Calculated properties

According to BEEF-vdW on rev-vdW-DF2 geometries, an ordered monolayer of the carboxylic acid C12H24O2 (R-COOH → RCOO* + H*, R = undecyl, H* on a surface anion) on clean rutile TiO₂(110) slab (remark: not checked against measurements; sensitive to the slab's thickness; a small difference, which magnifies errors) has an energy change per molecule added on taking the packing density from 2.61 to 3.49 per nm² (negative if energy is released) of -2.0 eV. According to HSE06 ΔSCF, an In atom (bonded to 2 O at 2.14 to 2.21 Å and 2 As at 2.57 to 2.61 Å; 3.1 Å from the defect's centre; 0.6 Å into the In0.5Ga0.5As from the interface) at an O vacancy (charge 0; at the interface) in a stack of Al₂O₃ on the cation-terminated (001) face of In₀.₅Ga₀.₅As (remark: atoms' shifts narrowly missed their lab check; one small model of the interface; the alloy is an ordered stand-in; includes a wider rearrangement of the stack; its carriers may lie in a trap of the stack's own; atoms move off their sites) has an In 3d binding energy shift with respect to the same atom without the defect of 0.23 eV. At the HSE06-D3(BJ) on r²SCAN+rVV10 geometries level, a bilayer of α-In2Se3-type In2S3 (fourfold side down) on α-In2Se3-type In2S3 (fourfold side up) in AcBbA BcCaB stacking (at +2% biaxial strain, sites lettered from the bottom, anions in capitals) (remark: not checked against measurements; a layer's own planes slip at some shifts, so it may keep its form only by symmetry) shows an electrostatic potential of the top vacuum region relative to the bottom one of 41.9 mV. At the RPBE//r²SCAN+rVV10 level, the etch step (*O)3Si(OCH3) + HCl(g) → (*O)2SiCl(OCH3) + *OH (HCl breaking the Si-O back bond) on α-cristobalite SiO2(101) with 4.9 OCH3 per nm² (1.63 nm² cell) (remark: not checked against measurements) shows a reactant adsorption energy (negative if bound) of 0.00 eV, a relative energy of the product (separated reactants = 0) of 2.02 eV and a reaction energy at the most favourable site found (product relative to separated reactants) of 0.96 eV. At the r²SCAN on HSE06 geometries level, N on O's site next to interstitial Li in β-Ga2O3 (C2/m) (charge +1, spin 1/2, on the O site with 3 Ga at a mean 1.87 Å, about C1 symmetry, nucleus: Ga with 4 O at 1.82 to 1.88 Å, 3.41 Å from the atom with the most spin) shows a ⁶⁹Ga quadrupole coupling constant of 17.2 MHz and an atomic spin population (Voronoi partitioning) of -0.001 electrons. At the harmonic transition-state theory on r²SCAN+rVV10//rev-vdW-DF2 level, the reaction Ni(iPr-amd)2* → Ni(iPr-amd)* + iPr-amd* on Ni/Si-terminated NiSi(111) precovered with 0.6 iPr-amd per nm² (1.54 nm² cell, iPr-amd: N,N'-diisopropylacetamidinate) (remark: the same calculation in rev-vdW-DF2 missed its lab check on clean surfaces' barriers; the surface itself rearranges; the layer rearranges into a higher form than its reference, and a lower one may exist; DFT didn't follow the whole path; may be too fast, as any rise to the separated fragments isn't counted) shows a log10(k_f/s⁻¹) at 200 °C of -0.3, a log10(k_f/s⁻¹) at 300 °C of 2.1, a log10(k_f/s⁻¹) at 400 °C of 3.8 and a log10 of the reactive uptake coefficient at 300 °C, excluding site blocking by the layer of 0.0. According to DFT-PBEsol, hafnium impurity at the CSL Σ3 (112)[1-10] symmetric tilt boundary in face-centred cubic rhodium (one solute atom per 0.71 nm²) (remark: only its sign in r2SCAN was checked against measurements) has a Rice-Wang strengthening energy per solute atom (positive = strengthening, negative = embrittling), solute left at its as-cleaved site of 0.00 eV. According to rev-vdW-DF2, the band of the bend of OH bonded to Hf and In (the lower in wavenumber of 2 such; one mode per cell) at the reacting site before the step O-HfCl3* + H2O → O-HfCl2(OH)* + HCl (earlier: HfCl4 binds at O-H and loses Cl as HCl) on amorphous InGaZnO4 with 6.9 OH per nm² (1.2 nm² cell) (remark: not checked against measurements; one small patch, and a learned potential made the glass; other bonds also changed, which the equation doesn't show) has an I_IR per cell (E ⊥ surface) of 38 km/mol. According to PBEsol (partly with r²SCAN force constants) + T-matrix and Boltzmann transport, Znᵢ in zincblende InAs (charge +2, no free-carrier scattering, 1e20 defects/cm³) (remark: the same calculation in r2SCAN missed its lab check on dopants that give free carriers; the defect's scattering is probably a little low; the host's gap nearly or wholly closes in this functional) has a lattice thermal conductivity at 300 K with defect scattering from force-constant changes only (defect mass neglected) of 13.7 W/(m K). According to ωB97M-V//ωB97X-D3(BJ), gaseous Mn(OH)(hfac) (name: (hexafluoroacetylacetonato)(hydroxo)manganese) (remark: not checked against measurements; spin-contaminated) has an electron affinity (vertical) of 1.50 eV, an adiabatic electron affinity E_ea of 2.04 eV and a first VDE of the corresponding monoanion of 2.50 eV. At the DFT (r2SCAN) level, an In atom (neighbours O at 2.05, 2.16, 2.16, 2.19 and 2.25 Å; nearest metal In at 3.02 Å; 2.42 Å from the defect) at an O vacancy (charge +2; the missing O was bonded to 2 In and 2 Zn; nearest metals Zn at 2.0 Å, In at 2.2 Å, Zn at 2.3 Å, In at 2.4 Å and In at 3.6 Å) in amorphous In-Zn oxide (In:Zn = 2:1) (remark: not checked against measurements; a learned potential made the glass; includes a lasting rearrangement of the glass; without the cell's charged background, about 0.2 eV higher per unit of positive charge; with the core hole its sign may differ) shows a ΔE_B(In 1s, initial state) with respect to the pristine-film In average of 0.46 eV and an initial-state indium 1s core-electron binding energy minus that of the same atom without the defect of 0.39 eV. At the RPBE//rev-vdW-DF2 level, CH₄(ads) on the mixed Sc–Si termination of ScSi(010) (unit cell edges c < a < b) (remark: the same calculation in rev-vdW-DF2 missed its lab check) shows a chemisorption or physisorption energy (negative if bound) of 0.05 eV. According to DFT (r2SCAN), Au_i in amorphous Hf₄₁Si₁₁N₄₈ (relaxed from the largest voids, mean over sites) (remark: a learned potential made the glass) has a q_Bader(Au) at the energy minimum of -1.35 e, a volume assigned to gold at rest by Bader partitioning of the charge density of 27.2 Å³, a μ(Au) at the equilibrium site of 0 μB and a d_NN of Au at its relaxed site of 2.54 angstrom. At the DFT (r2SCAN) level, an O atom (bonded to 1 In and 2 Ga; 2.82 Å from the defect) at interstitial H (charge -1; as a hydroxyl; nearest metals Ga at 2.5 Å, Ga at 2.5 Å, Ga at 2.5 Å, Ga at 2.6 Å and In at 2.8 Å) in amorphous In-Ga oxide (In:Ga = 1:2) (remark: not checked against measurements; a learned potential made the glass; metals trap two of the electrons, and in HSE06 such forms are almost never as stable as charge +1; includes a lasting rearrangement of the glass; without the cell's charged background, about 0.2 eV higher per unit of positive charge; with the core hole its sign may differ) shows a ΔE_B(O 1s, initial state) with respect to the pristine-film O average of -0.51 eV and an initial-state oxygen 1s core-electron binding energy minus that of the same atom without the defect of 0.12 eV. At the HSE06 ΔSCF level, a Ge atom (bonded to 1 Cl at 2.22 Å and 3 Ge at 2.43 to 2.55 Å; bonded to the added Cl; 0.8 Å into the Ge from the interface) at a Ge dangling bond (backed by three Ge) with added Cl (charge 0; 0.2 Å into the amorphous HfO2 from the interface) in a stack of HfO₂/Ge(001) stack (remark: atoms' shifts narrowly missed their lab check; one small model of the interface; includes a wider rearrangement of the stack) shows a Ge 2p binding energy shift with respect to the same atom without the defect of 0.59 eV. According to DFT (r2SCAN), an O atom (bonded to 4 In; 2.83 Å from the defect) at an O vacancy (charge +2; the missing O was bonded to 4 In; nearest metals In at 2.2 Å, In at 2.4 Å, In at 2.6 Å, In at 2.7 Å and In at 3.5 Å) in non-crystalline In-Ga oxide of metal composition In:Ga = 2:1 (remark: such values missed their lab check; a learned potential made the glass) has a ¹⁷O C_Q of 2.71 MHz and a η (EFG) of 0.66. According to r²SCAN on HSE06 geometries, the Cd_Ga-Zn_Ga associate in wurtzite GaN (charge -1, spin 1/2, about C1 symmetry, nucleus: Ga with 4 N at 1.91 to 1.95 Å, 1.91 Å from the atom with the most spin) (remark: the isotropic part lacks core polarization; in a test radical the isotropic part was over 25% off the all-electron value) has an isotropic hyperfine parameter a(⁶⁹Ga) of -79.7 MHz and a b(⁶⁹Ga) (axial hf term, A∥ = a + 2b) of -1.71 MHz. According to r²SCAN+rVV10, the reaction Sn-O + H2 → Sn-H + H-O of one molecule with one Sn-O bond in a-SnO₂ (at one 1.93 Å bond picked for a low transition state and for a low product, with the attacked Sn bonded to 5 O, and the leaving O to 2 Sn at an angle of 128° to the bond, in the product) (remark: a learned potential made the glass; reducing the cations instead may be far more favourable; the attacked bond doesn't fully break) has a Bader charge on Sn at the site of attack of 2.35 e, a q_Bader(leaving O) of -1.31 e, a Bader charge on the attacking H atom of the molecule of -0.29 e and a transferred-H Bader charge of 0.66 e. According to DFT (r2SCAN), Zn migration by the interstitial mechanism in Ti2AlC (P63/mmc) has a local magnetic moment on Zn in the transition state of 0 μB, a relaxation volume at the saddle point of 10.6 Å³, a shortest Zn-Al interatomic distance at the saddle point of 2.27 angstrom and a shortest Zn-Ti interatomic distance at the saddle point of 2.59 angstrom. At the DFT (r2SCAN) level, C bound to the N vacancy in cubic HfN (Fm-3m) (C next to 6 Hf) shows a q_Bader(C) of -2.22 e and a C Bader volume of 12.9 Å³. According to hybrid DFT (HSE06), Ir_C in cubic diamond (C) (charge 0, spin 1/2, about C3v symmetry, nucleus: C with 4 C at 1.50 to 1.56 Å and 1 Ir at 2.50 Å, 2.5 Å from the atom with the most spin, mean of 3 alike) has a smallest-magnitude principal component of the carbon-13 HFC tensor of -14.3 MHz, a principal ¹³C hyperfine coupling constant of intermediate magnitude of -16.1 MHz, a largest-magnitude principal value of the ¹³C hyperfine tensor of -16.8 MHz and a core-polarization correction to the ¹³C Fermi-contact hyperfine coupling of 2.10 MHz. According to LAK on r²SCAN geometries, P-doped ZnTe (F-43m, 6.25% of Te sites substituted, 1.1×10²¹ cm⁻³) (periodic array of neutral dopants, at the undoped r2SCAN+rVV10 lattice, no spin-orbit coupling) (remark: the same calculation in HSE06 missed its lab check) has a calculated change in the gap between the host-like VBM and CBM on doping of -0.057 eV. At the DD-r²SCAN level, substitutional vanadium on the Al site in wurtzite AlN (net spin 2 μB at charge 0 and 3 μB at charge -1) shows a (0/-1) thermodynamic transition level above the valence band edge of 5.09 eV and a (0/-1) thermodynamic transition level below the conduction band edge of 1.56 eV. At the PBE0-D3(BJ)/SMD//B3LYP-D4 level, the transformation of H₂O₂ plus Ge(OH)₂(GeH₃)(OGeH₃) into Ge(OH)₂(OOH)(GeH₃) plus GeH₃(OH) under aqueous conditions (undissociated molecules at 1 mol/L in pure water, no explicit solvent) (remark: checked against only a few measurements) shows a Gibbs free energy change for the reaction at 25 °C of 10.8 kJ/mol. At the DFT (r2SCAN) level, Cu_Al in rhombohedral LaAlO₃ (R-3c) (net spin 1 μB at charge +1 and 2 μB at charge 0) (remark: such energies were too low in their lab check) shows a vertical luminescence energy for conduction-band electron capture, initial defect charge +1 of 3.63 eV and a vertical hole photoionization energy of the defect in charge state +1 of 0.76 eV. At the LAK on r²SCAN geometries level, a Ga atom (bonded to 4 O at 1.83 to 1.88 Å) in non-crystalline Ga-Zn oxide of metal composition Ga:Zn = 5:1 (defect-free, quenched sample 4) (remark: such values missed their lab check; a learned potential made the glass) shows a ⁷¹Ga quadrupole coupling C_Q (eQV_zz/h) of -14.5 MHz. According to DFT-PBEsol, the band of the torsion of CH3 bonded to N (mixed with the skeletal bend at Hf bonded to two Ge and three N; 4 modes per cell) at the reacting site after the step Hf(NMe2)4 → Hf(NMe2)3* + NMe2* on bare p(2x2) Ge(100) slab with buckled Ge–Ge dimers (1.3 nm² cell) (remark: another conformer than in r2SCAN+rVV10; the product may have lower forms) has an intensity-weighted band center in the harmonic approximation of 301 cm-1. According to optB86b-vdW on r²SCAN geometries, Be_Ni in cubic Ni₃Si (Pm-3m) (rich limits set by the pure elements or spontaneous vacancies, ignoring other compounds) (remark: not checked against measurements) has a solution energy of Be under Ni-rich conditions, relative to bulk Be of -0.24 eV and a solution energy of Be under Si-rich conditions, relative to bulk Be of -0.84 eV. At the DFT (r2SCAN) level, Lu-doped polar orthorhombic ZrO₂ (Pca2₁) with Lu on 6.25% of cation sites and charge-compensating vacancies on 1.56% of O sites ((001) film at +2% biaxial strain, one quasi-random Zr30Lu2O63 cell, uniform polarization reversal with oxygen crossing the cation planes, through Pbcm) (remark: not checked against measurements) shows a barrier height for polarization switching of 159.6 meV per formula unit, an energy difference between the reversed and initial states at fixed dopant positions of 2.5 meV per formula unit and a ferroelectric polarization P_s along c, half of the total reversal 2P_s of 71.0 μC/cm². According to hybrid DFT (HSE06), the C_O-S_O associate in baddeleyite-type HfO₂ (in its lowest form at each charge) (remark: the supercell may bias an open shell's anisotropy; not checked against measurements) has a minimum eigenvalue of the elastic dipole tensor P(q = +1), electron chemical potential at the VBM (positive for a defect that expands the host) of 3.2 eV, an intermediate principal value of the elastic dipole tensor (positive = expansive) for charge state +1, Fermi level at the VBM of 11.7 eV and a most positive principal value of the elastic dipole tensor for charge state +1, Fermi level pinned at the VBM (positive for an expansive defect) of 16.7 eV. At the PBE0-D3(BJ)//ωB97X-D3(BJ) level, the gas-phase reaction SiHF₂N(CH₃)₂ + HF → SiF₃N(CH₃)₂ + H₂ (remark: the same calculation in ωB97M-V missed its lab check on activation energies) shows an enthalpy of the singlet transition state relative to the separated reactants at 298 K of 97.3 kJ/mol. At the optB88-vdW//rev-vdW-DF2 level, the reaction Al(C2H5)2(Cp)* → Al(C2H5)2* + (Cp)* on Al/Ru-terminated RuAl(110) (remark: the same calculation in rev-vdW-DF2 missed its lab check) shows a transition-state energy relative to the gas-phase reactant of -2.78 eV.